face-centered cubic Ag, under uniaxial strain of +2% in the [110] direction, other dimensions fixed
functional: PET-MAD-S 1.6 (machine-learned potential)
energy relative to the unstrained cell: 2.638 meV/atom
uniaxial stress, positive in tension: 2.356 GPa

monoclinic MgHfF6 (C2/m)
functional: HSE06
calculated smallest direct gap: 9.738 eV